DFT results

Calculations on Li2UO4 in Cmmm with DFT (PBEsol) yield a calculated energy gap of 1.9 eV.
With HSE12s, we obtain for NiTi4Hf2Sb in Pm, #6 (+1.6% biaxial (100) strain at constant perpendicular cell length) a calculated energy gap of 0.0 eV.
Calculations on Zn2BeTe2Se in Cm, #8 with hybrid DFT (HSE06) yield a calculated energy gap of 2.4 eV.
Calculations on C6H4ClN3 in P-1, #2 (pressurized to 1.5 GPa) with HSE06+D3(BJ) yield a calculated energy gap of 3.7 eV.